Calculated properties

| crystal | space group | method | formation energy from the elements [eV/atom] |
|---|---|---|---|
| SrScS2 | R-3m | r2SCAN | -2.21 |
| orthorhombic Ti3CoIr2 | Cmmm | r2SCAN | -0.79 |
| orthorhombic Sc6Ni5Ir | Cmmm | r2SCAN | -0.58 |
| monoclinic KC3O4N3 | C2/m | r2SCAN | -0.31 |
| monoclinic Cu3Zn2 | C2/m | r2SCAN | -0.09 |
| rhombohedral CaMg2Zn2Sn2 | R-3m | r2SCAN | -0.28 |
| Gd2HfO5 | C2/c | r2SCAN | -3.72 |
| Y4NiAg | F-43m | r2SCAN | -0.25 |